Q: What does r2SCAN give for Zr diffusion in bulk Mo (remark: this method missed its lab check)?
A: The activation energy for migration of the Zr–vacancy pair on Mo sites is 1.47 eV.